DFT results

We ran DFT-LDA on K2SnHfTe3Se (space group Pm) (remark: doubtful: it includes the strain energy of another functional's geometry) and found that its K2SnHfSe4–K2SnHfTe4 mixing energy (P2/m endmembers as reference) is 8.651 meV atom⁻¹.